Simulation summary

compound  space group  system  functional  remark  substitution energy [eV]
Ni<sub>6</sub>Zn<sub>2</sub>N  P4/mmm  In substitutional on Zn, substituted fraction x = 1/8  PBEsol  -  0.34
L12 VRh<sub>3</sub>  -  Si substitutional on vanadium, substituted fraction x = 1/8  PBEsol  -  -0.33
ordered In<sub>0.5</sub>Al<sub>0.5</sub>Bi  I-42d  Ge substitutional on In, substituted fraction x = 1/8  HSE06  doubtful: it includes the strain energy of another functional's geometry  1.07
SrLaRu2Ge2  P4mm  Zn substituting for Ge (site 1 of 2), 1 in 8  AM05  doubtful: it includes the strain energy of another functional's geometry  1.58
Ti4P3  I-43d  S substituting for P, 1 in 12  mBEEF  -  0.12
Pt3In2  P63/mmc  Sr substituting for In (site 1 of 3), 1 in 16  PET-OMat-S (machine-learned potential)  -  0.06
Rh2Zn4GeSi  P-6m2  Pt substituting for Rh (next to 3 Ge and 8 Zn), 1 in 8  BLYP  doubtful: it includes the strain energy of another functional's geometry  0.10
Ti<sub>2</sub>InN  P6<sub>3</sub>/mmc  Zr substitutional on Ti, substituted fraction x = 1/16  PBEsol  -  0.27
MgZn<sub>2</sub>Te<sub>3</sub>  Cc  I substitutional on Te (site 3 of 3), substituted fraction x = 1/18  PET-OMAD-S (machine-learned potential)  -  0.09
Ga<sub>3</sub>AlN<sub>3</sub>As  Pm  Sn substitutional on Ga (site 4 of 6), substituted fraction x = 1/12  HSE06  -  1.24
ordered W<sub>0.5</sub>Mo<sub>0.5</sub>AlN<sub>2</sub>  P3m1  P substitutional on N (next to 4 Al), substituted fraction x = 1/16  PET-OMat-S+D3(BJ) (machine-learned potential)  -  5.11
ordered Y<sub>3</sub>Sc<sub>0.5</sub>In<sub>0.5</sub>N<sub>4</sub>  P2/m  O substitutional on N (site 3 of 4), substituted fraction x = 1/16  PBEsol  -  -3.12